When ordered Sn0.75Ge0.25 (space group P-4m2) is calculated with PET-MAD-S 1.6 (machine-learned potential), the energy of mixing from Ge and Sn in the Fd-3m structure is 33.76 meV/atom.